Simulation summary

cubic Na3AsS3 [P213] was studied in HSE06, where its calculated energy gap equals 3.43 eV.
Sc5PTe4 [R-3m] was studied in HSE06, where its calculated energy gap equals 0.00 eV.